First-principles data

crystal & space group & theory & remark & alloy formation enthalpy from the Pm parent compounds GeSi$_{2}$N$_{4}$ and ZrSi$_{2}$N$_{4}$ [meV per atom] \\
\hline
ZrGeSi4N8 & Pm & revPBE & doubtful: the cell and its end members may not have kept one structure & 24.24 \\